Calculated properties

With PBEsol, we obtain for Mg substituting for W at the (211) twin boundary in C11b WSi2 (one impurity atom per 0.85 nm²) (remark: not checked against measurements) a Rice-Wang change in the work of separation per solute atom (negative if embrittling) (solute left where the cleavage finds it) of -2.12 eV. With RPBE, we obtain for Ta substituting for Si at the coincidence interface of Si-terminated CoSi2(111) with Ta-terminated WC-type TaN(0001) (one solute per 0.86 nm² of interface, lattice-matched at 7:12 surface cells with a 10.9° twist, mismatch strain of -2.2% and -2.2% taken up by TaN) (remark: the same calculation in r2SCAN missed its lab check; an idealized interface, with no sites tried inside the TaN; the conductor would break within itself first) a Rice-Wang change in the work of separation per solute atom (negative if embrittling) (solute on the TaN fracture surface) of 3.33 eV. With PBEsol, we obtain for P at the coincidence interface of Cu(111) with Ta-terminated rock-salt TaN(111) (one solute atom per 0.72 nm², matched at 13:9 surface cells, rotated by 13.9°, TaN strained by -2.3% and -2.3%) (remark: the same calculation in r2SCAN missed its lab check; an idealized interface, with no sites tried inside the TaN; the partner has distorted; the conductor would break within itself first) a Rice-Wang change in the work of separation per solute atom (negative if embrittling) (solute on the Cu fracture surface) of 0.25 eV. Calculations on W-for-Sc substitution at the coincidence-site-lattice interface of Al3Sc(111) with O-terminated α-quartz SiO2(0001) (one solute per 0.87 nm² of interface, lattice-matched at 3:4 surface cells with a 30° twist, mismatch strain of 1.7% and 1.7% taken up by SiO2) with r2SCAN (remark: this method missed its lab check; an idealized interface, with no sites tried inside the SiO2; the partner has distorted; a lower structure may exist; the conductor would break within itself first; the fracture surfaces are metastable; the bare oxygen-rich face may have a lower form) yield a Rice-Wang change in the work of separation per solute atom (negative if embrittling) (solute on the Al3Sc fracture surface) of 0.10 eV and a change in the work of separation per area (solute on the Al3Sc fracture surface) of 0.02 J/m². Calculations on substitutional Cl on the N site at the Σ5 (210)/[001] STGB of rock-salt TiN (one impurity atom per 0.80 nm²) with RPBE (remark: not checked against measurements) yield a Rice-Wang change in the work of separation per solute atom (negative if embrittling) (solute left where the cleavage finds it) of -1.55 eV. With PBEsol, we obtain for In substituting for Al at the (211) twin boundary in θ-CuAl2 (one solute atom per 0.74 nm²) (remark: not checked against measurements) a Rice-Wang change in the work of separation per solute atom (negative if embrittling) (solute left where the cleavage finds it) of -0.25 eV. With r2SCAN, we obtain for interstitial N at the metastable form of the coincidence interface of IrAl(110) with O-terminated α-quartz SiO2(0001) (one solute per 1.27 nm² of interface, lattice-matched at 10:6 surface cells with a 0° twist, mismatch strain of 1.4% and -0.6% taken up by SiO2) (remark: this method missed its lab check; an idealized interface, with no sites tried inside the SiO2; the partner has distorted; the clean interface may be only metastable; the host has moments that may be an artifact; the conductor would break within itself first; the fracture surfaces are metastable; the bare oxygen-rich face may have a lower form) a Rice-Wang change in the work of separation per solute atom (negative if embrittling) (solute on the IrAl fracture surface) of -0.63 eV. With r2SCAN, we obtain for Mn replacing Si at the (114)[1-10] STGB in C11b MoSi2 (one impurity atom per 0.81 nm²) (remark: not checked against measurements; the host has moments that may be an artifact; the fracture surfaces are metastable) a Rice-Wang change in the work of separation per solute atom (negative if embrittling) (solute at its most stable site on either fracture surface) of 0.68 eV, a change in the work of separation per area (solute at its most stable site on either fracture surface) of 0.13 J/m² and a free-surface segregation energy from a substitutional site in bulk MoSi2 (negative if bound) (solute at its most stable site on either fracture surface) of -0.90 eV. With PBEsol, we obtain for Co at the coincidence boundary between Mo (110) and hexagonal wurtzite AlN (000-1) terminated by N (one solute per 0.84 nm² of interface, lattice-matched at 6:5 surface cells with a 19.5° twist, mismatch strain of 1.4% and -0.6% taken up by AlN) (remark: the same calculation in r2SCAN missed its lab check; an idealized interface, with no sites tried inside the AlN) a Rice-Wang change in the work of separation per solute atom (negative if embrittling) (solute on the Mo fracture surface) of -0.10 eV. Calculations on Si-terminated CoSi2(111)/β-Si3N4(0001) coincidence interface with Mg on the Co site (one solute per 0.49 nm² of interface, lattice-matched at 4:1 surface cells with a 0° twist, mismatch strain of -1.2% and -1.2% taken up by Si3N4) with PBEsol (remark: the same calculation in r2SCAN missed its lab check; an idealized interface, with no sites tried inside the Si3N4; depends on the coverage, as the cell is narrow; the fracture surfaces are metastable; includes a transfer of charge that parted faces wouldn't have) yield a Rice-Wang change in the work of separation per solute atom (negative if embrittling) (solute on the Si3N4 fracture surface) of -1.04 eV. With RPBE, we obtain for Fe at the coincidence interface of Mo(110) with bcc Ta(110) (one solute atom per 0.63 nm², matched at 9:8 surface cells, rotated by 19.5°, Ta strained by 1.1% and 1.1%) (remark: the same calculation in r2SCAN missed its lab check; an idealized interface, with no sites tried inside the Ta; an atom of the conductor has entered the other material) a Rice-Wang change in the work of separation per solute atom (negative if embrittling) (solute on the Mo fracture surface) of -0.14 eV. With PBEsol, we obtain for Ta-doped Σ13 (510)[001] symmetric tilt grain boundary in fcc Cu (one impurity atom per 0.98 nm²) (remark: only its sign in r2SCAN was checked against measurements) a Rice-Wang change in the work of separation per solute atom (negative if embrittling) (solute at its most stable site on either fracture surface) of 0.76 eV. With RPBE, we obtain for Co substituting for Mo at the coincidence interface of tetragonal MoSi2(110) with Si-terminated 3C-SiC(111) (one solute per 0.71 nm² of interface, lattice-matched at 4:9 surface cells with a 0.1° twist, mismatch strain of -2% and -2.3% taken up by SiC) (remark: the same calculation in r2SCAN missed its lab check; an idealized interface, with no sites tried inside the SiC) a Rice-Wang change in the work of separation per solute atom (negative if embrittling) (solute on the MoSi2 fracture surface) of -0.35 eV. With r²SCAN+rVV10, we obtain for Pnma NiSi(010) ∥ bilayer graphene coincidence interface with P on an Si site (1.13 nm² per solute atom, 4:21 coincidence of surface unit cells, 12.6° in-plane rotation, strain in graphene of 2.4% and 1%) (remark: the same calculation in r2SCAN missed its lab check; an idealized interface, with no sites tried inside the graphene) a Rice-Wang change in the work of separation per solute atom (negative if embrittling) (solute on the NiSi fracture surface) of 0.02 eV and a change in the work of separation per area (solute on the NiSi fracture surface) of 0.00 J/m². Calculations on copper at the coincidence-lattice interface between the (110) face of Mo and the (0001) face of Ti (interfacial solute density of one atom per 1.05 nm², 15:14 surface cells in coincidence at 0.4°, titanium layer strained by 1.4% and -0.6%) with PBEsol (remark: the same calculation in r2SCAN missed its lab check; an idealized interface, with no sites tried inside the Ti; the partner has distorted; may depend strongly on the coverage) yield a Rice-Wang change in the work of separation per solute atom (negative if embrittling) (solute on the Ti fracture surface) of 0.74 eV. With r2SCAN, we obtain for Pt at the coincidence-site-lattice interface Ru(0001)/β-Si3N4(0001) (one solute per 1.58 nm² of interface, lattice-matched at 25:3 surface cells with a 30° twist, mismatch strain of 2.6% and 2.6% taken up by Si3N4) (remark: this method missed its lab check; an idealized interface, with no sites tried inside the Si3N4; the fracture surfaces are metastable) a Rice-Wang change in the work of separation per solute atom (negative if embrittling) (solute on the Ru fracture surface) of -0.01 eV and a change in the work of separation per area (solute on the Ru fracture surface) of 0.00 J/m². With RPBE, we obtain for interfacial Co in the Ir(111)/Si3N4(0001) coincidence interface (beta polymorph of Si3N4) (one solute per 1.60 nm² of interface, lattice-matched at 25:3 surface cells with a 30° twist, mismatch strain of 3.2% and 3.2% taken up by Si3N4) (remark: the same calculation in r2SCAN missed its lab check; an idealized interface, with no sites tried inside the Si3N4; the fracture surfaces are metastable; includes a transfer of charge that parted faces wouldn't have) a Rice-Wang change in the work of separation per solute atom (negative if embrittling) (solute on the Si3N4 fracture surface) of 1.24 eV. With r2SCAN, we obtain for Mn substituting for Ru at the coincidence interface of RuAl(110) with Si-terminated 3C-SiC(111) (one solute atom per 1.64 nm², matched at 13:20 surface cells, rotated by 16.1°, SiC strained by 0.8% and -1.3%) (remark: this method missed its lab check; an idealized interface, with no sites tried inside the SiC) a Rice-Wang change in the work of separation per solute atom (negative if embrittling) (solute on the RuAl fracture surface) of -0.41 eV and a change in the work of separation per area (solute on the RuAl fracture surface) of -0.04 J/m². Calculations on an atom of carbon in place of silicon at the coincidence boundary between Si-terminated (111) NiSi2 and Ta-terminated (0001) TaN of the WC structure type (one solute per 0.88 nm² of interface, lattice-matched at 7:12 surface cells with a 10.9° twist, mismatch strain of -1% and -1% taken up by TaN) with RPBE (remark: the same calculation in r2SCAN missed its lab check; an idealized interface, with no sites tried inside the TaN; the conductor would break within itself first) yield a Rice-Wang change in the work of separation per solute atom (negative if embrittling) (solute on the NiSi2 fracture surface) of 1.72 eV. With r2SCAN, we obtain for Rh at the Cu/TiN coincidence phase boundary with (111) planes facing each other and N-terminated TiN (one solute per 0.66 nm² of interface, lattice-matched at 4:3 surface cells with a 30° twist, mismatch strain of -2.4% and -2.4% taken up by TiN) (remark: this method missed its lab check; an idealized interface, with no sites tried inside the TiN) a Rice-Wang change in the work of separation per solute atom (negative if embrittling) (solute on the TiN fracture surface) of 0.76 eV and a change in the work of separation per area (solute on the TiN fracture surface) of 0.18 J/m². With r2SCAN, we obtain for magnesium at the coincidence interface joining Ru(0001) to bcc Ta(110) (interfacial solute density of one atom per 0.76 nm², 6:5 surface cells in coincidence at 19.5°, tantalum layer strained by 0.2% and -1.8%) (remark: this method missed its lab check; an idealized interface, with no sites tried inside the Ta; the conductor would break within itself first) a Rice-Wang change in the work of separation per solute atom (negative if embrittling) (solute on the Ta fracture surface) of -0.84 eV and a change in the work of separation per area (solute on the Ta fracture surface) of -0.18 J/m². Calculations on Cl at the Σ5 (310)[001] symmetric tilt grain boundary in bcc W (one solute atom per 0.79 nm²) with r2SCAN (remark: only its sign was checked against measurements) yield a Rice-Wang change in the work of separation per solute atom (negative if embrittling) (solute left where the cleavage finds it) of -5.18 eV and a change in the work of separation per area (solute left where the cleavage finds it) of -1.05 J/m². With r2SCAN, we obtain for Al on the Si site at the coincidence interface between tetragonal MoSi2(110) and N-terminated TiN(111) (one solute per 0.71 nm² of interface, lattice-matched at 4:9 surface cells with a 0.1° twist, mismatch strain of 0.9% and 0.6% taken up by TiN) (remark: this method missed its lab check; an idealized interface, with no sites tried inside the TiN; the fracture surfaces are metastable) a Rice-Wang change in the work of separation per solute atom (negative if embrittling) (solute on the MoSi2 fracture surface) of 0.25 eV and a change in the work of separation per area (solute on the MoSi2 fracture surface) of 0.06 J/m². Calculations on molybdenum at the coincidence interface joining Ir(111) to bcc Ta(110) (interfacial solute density of one atom per 0.77 nm², 6:5 surface cells in coincidence at 19.5°, tantalum layer strained by 0.8% and -1.3%) with r2SCAN (remark: this method missed its lab check; an idealized interface, with no sites tried inside the Ta; the conductor would break within itself first) yield a Rice-Wang change in the work of separation per solute atom (negative if embrittling) (solute on the Ir fracture surface) of -0.50 eV and a change in the work of separation per area (solute on the Ir fracture surface) of -0.10 J/m². With r2SCAN, we obtain for Mn_Ni substitutional defect at the coincidence-site interface of NiAl(110) and Ta-terminated WC-structured TaN(0001) (one solute per 1.51 nm² of interface, lattice-matched at 13:20 surface cells with a 16.1° twist, mismatch strain of 1.5% and -0.6% taken up by TaN) (remark: this method missed its lab check; an idealized interface, with no sites tried inside the TaN; the host has moments that may be an artifact; the conductor would break within itself first) a Rice-Wang change in the work of separation per solute atom (negative if embrittling) (solute on the NiAl fracture surface) of -0.06 eV and a change in the work of separation per area (solute on the NiAl fracture surface) of -0.01 J/m². Calculations on B substituting for Si at the coincidence interface of Pnma NiSi(010) with Ta-terminated WC-type TaN(0001) (one solute atom per 1.42 nm², matched at 5:19 surface cells, rotated by 7.4°, TaN strained by 3.5% and -3%) with PBEsol (remark: the same calculation in r2SCAN missed its lab check; an idealized interface, with no sites tried inside the TaN; the conductor would break within itself first) yield a Rice-Wang change in the work of separation per solute atom (negative if embrittling) (solute on the TaN fracture surface) of 0.25 eV. With PBEsol, we obtain for S substituting for Ni at the coincidence interface of Si-terminated NiSi2(111) with O-terminated α-quartz SiO2(0001) (one solute per 0.88 nm² of interface, lattice-matched at 7:4 surface cells with a 19.1° twist, mismatch strain of 2.4% and 2.4% taken up by SiO2) (remark: the same calculation in r2SCAN missed its lab check; an idealized interface, with no sites tried inside the SiO2; the partner has distorted; may depend strongly on the coverage; the conductor would break within itself first; the bare oxygen-rich face may have a lower form) a Rice-Wang change in the work of separation per solute atom (negative if embrittling) (solute on the NiSi2 fracture surface) of -0.70 eV. With RPBE+D4, we obtain for Ru at the coincidence interface of Cu(111) with two sheets of 2H-MoS2 (one solute per 1.04 nm² of interface, lattice-matched at 19:12 surface cells with a 6.6° twist, mismatch strain of -0.2% and -0.2% taken up by MoS2) (remark: the same calculation in r2SCAN missed its lab check; an idealized interface, with no sites tried inside the MoS2) a Rice-Wang change in the work of separation per solute atom (negative if embrittling) (solute on the Cu fracture surface) of 0.83 eV. With RPBE, we obtain for Co substituting for Ni at the Σ11 (113)[1-10] symmetric tilt grain boundary in fluorite NiSi2 (one solute atom per 0.72 nm²) (remark: not checked against measurements; the cut leaves faces that lie above the crystal's plain ones) a Rice-Wang change in the work of separation per solute atom (negative if embrittling) (solute at its most stable site on either fracture surface) of 0.07 eV. Calculations on In at the Ir/TiN coincidence phase boundary with (111) planes facing each other and Ti-terminated TiN (one solute per 1.02 nm² of interface, lattice-matched at 16:13 surface cells with a 13.9° twist, mismatch strain of 0.8% and 0.8% taken up by TiN) with r2SCAN (remark: this method missed its lab check; an idealized interface, with no sites tried inside the TiN; the conductor would break within itself first) yield a Rice-Wang change in the work of separation per solute atom (negative if embrittling) (solute on the Ir fracture surface) of -1.80 eV and a change in the work of separation per area (solute on the Ir fracture surface) of -0.28 J/m². Calculations on the P impurity at a coherent Ir(111)–Ru(0001) interface (interfacial solute density of one atom per 0.77 nm², 1:1 surface cells in coincidence at 0°, ruthenium layer strained by 0.5% and 0.5%) with r2SCAN (remark: this method missed its lab check; an idealized interface, with no sites tried inside the Ru; the conductor would break within itself first) yield a Rice-Wang change in the work of separation per solute atom (negative if embrittling) (solute on the Ru fracture surface) of -3.48 eV and a change in the work of separation per area (solute on the Ru fracture surface) of -0.73 J/m². Calculations on Cu on Si sites at the coincidence-matched interface of Ta-terminated WC-type TaN(0001) with B20 CoSi(001) (one solute per 1.54 nm² of interface, lattice-matched at 8:21 surface cells with a 0° twist, mismatch strain of -0.5% and -1.5% taken up by TaN) with PBEsol (remark: the same calculation in r2SCAN missed its lab check; an idealized interface, with no sites tried inside the TaN; the interface was relaxed in a higher electronic state; the conductor would break within itself first) yield a Rice-Wang change in the work of separation per solute atom (negative if embrittling) (solute on the CoSi fracture surface) of 0.73 eV.